Simulation summary

clean (110) surface of tungsten, surface W atom (bonded to 10 W, and to N of the adsorbate; 0.1 Å above the adsorbate-free surface's top heavy atom; one of 4 alike) beside the adsorbed product of the step Ti(NMe2)3* → Ti(NMe2)2* + NMe2* (earlier: Ti(NMe2)4 dissociates at its bond to NMe2), adsorbed at a surface density of 0.88 × 10¹⁴ per cm² by RPBE ΔSCF on r2SCAN+rVV10 geometries (remark: its lab check passed, but had no case like this; the product may have lower forms) => W 4f7/2 BE (vs. EF, one-point calibration to experiment) 31.23 eV, EB(W 4f7/2) − EB(substrate W 4f7/2) -0.16 eV